Computed values

| Compound | Case | Theory | Remark | Molecular adsorption energy (negative if bound) [eV] |
|---|---|---|---|---|
| amorphous SiO2 with 4.1 OH/nm² | trimethoxy(propyl)silane adsorbed, cell footprint 1.45 nm² | rev-vdW-DF2//r²SCAN+rVV10 | not checked against measurements; one patch of a glass that a learned potential made; the slab has a lower form | -1.36 |
| Si(100)-(2×1), with one Cl on each dimer atom | SiH4 adsorbed, 1.18 nm² cell | HSE06-D3(BJ)//r²SCAN+rVV10 | not checked against measurements | -0.16 |
| clean W(110) | (cyclopentadienyl)tris(dimethylamido)hafnium adsorbed on a full inhibitor layer of 1,2,4-triazole (bound by triazole → C2H3N3*; 2.7 per nm²), cell footprint 1.48 nm² | rev-vdW-DF2//r²SCAN+rVV10 | not checked against measurements | -1.08 |
| amorphous Al2O3 with 7.2 OH/nm² | bis(ethylbenzene)molybdenum adsorbed on a full inhibitor layer of acetic acid (bound by AcOH + OH* → C2H3O2* + H2O; 5.4 per nm²), cell footprint 1.11 nm² | HSE06-D3(BJ)//r²SCAN+rVV10 | not checked against measurements; one patch of a glass that a learned potential made; the reference layer relaxed to a lower form; the slab has a lower form | -0.79 |
| clean Cu(111) | HfCl4 adsorbed on a full inhibitor layer of butanethiol (bound by BuSH → C4H9S* + ½ H2; 6.1 per nm²), less one molecule per cell,, cell footprint 1.48 nm² | r²SCAN+rVV10 | not checked against measurements | -0.52 |
| clean Mo(110) | bis(tert-butylimido)bis(dimethylamido)molybdenum adsorbed on a full inhibitor layer of butanal (bound by butanal → C4H7O* + ½ H2; 5.9 per nm²), less one molecule per cell,, cell footprint 1.54 nm² | rev-vdW-DF2//r²SCAN+rVV10 | not checked against measurements | -0.63 |
| bare Pt(111) | bis(cyclopentadienyl)dimethylhafnium adsorbed, 1.07 nm² cell | rev-vdW-DF2//r²SCAN+rVV10 | this method missed its lab check on desorption; a lower, reacted state exists; its electronic state is in doubt | -1.64 |
| amorphous HfO2 with 6.7 OH/nm² | HfCl4 adsorbed on a full inhibitor layer of bis(dimethylamino)dimethylsilane (bound by SiMe2(NMe2)2 + H* → SiC4H12N* + C2H7N; 1.7 per nm²), cell footprint 1.19 nm² | ωB97M-V//r²SCAN+rVV10 | not checked against measurements; includes a rearrangement of the surface; one patch of a glass that a learned potential made | -2.52 |
| a-Si3N4 with 4.3 NH2/nm² and 4.3 NH/nm² | (1-ethyl-1,4-cyclohexadiene)(ethylbenzene)ruthenium adsorbed on a full inhibitor layer of acetylacetone (enol) (bound by Hacac + NH2* → C5H7O2* + NH3; 3.4 per nm²), less one molecule per cell,, cell footprint 1.16 nm² | HSE06-D3(BJ)//r²SCAN+rVV10 | not checked against measurements; one patch of a glass that a learned potential made; the slab has a lower form | -0.84 |
| clean Ru(0001) | (cyclopentadienyl)trimethoxohafnium adsorbed on a full inhibitor layer of aniline (bound by aniline → C6H6N* + ½ H2; 1.9 per nm²), less one molecule per cell,, cell footprint 1.57 nm² | rev-vdW-DF2//r²SCAN+rVV10 | not checked against measurements | -1.37 |
| amorphous WO3 with an OH density of 4.1 nm⁻², as a model of native W oxide | tricarbonyl(trimethylenemethane)ruthenium adsorbed on a full inhibitor layer of butylphosphonic acid (bound by BuPO3H2 + OH* → PC4H10O3* + H2O; 1.4 per nm²), cell footprint 1.46 nm² | optB88-vdW//r²SCAN+rVV10 | not checked against measurements; one patch of a glass that a learned potential made | -0.96 |
| hydroxylated monoclinic ZrO2(-111), with 4.5 bridging OH per nm² | bis(ethylcyclopentadienyl)ruthenium adsorbed on a full inhibitor layer of aniline (bound by aniline + OH* → C6H6N* + H2O; 2.3 per nm²), 1.33 nm² cell | HSE06-D3(BJ)//r²SCAN+rVV10 | not checked against measurements | -1.12 |
| bare TiN(100) surface | MoO2Cl2 adsorbed on a full inhibitor layer of 1,2,4-triazole (bound by triazole → C2H2N3* + ½ H2; 5.6 per nm²), less one molecule per cell,, cell footprint 1.78 nm² | r²SCAN+rVV10 | not checked against measurements | -2.00 |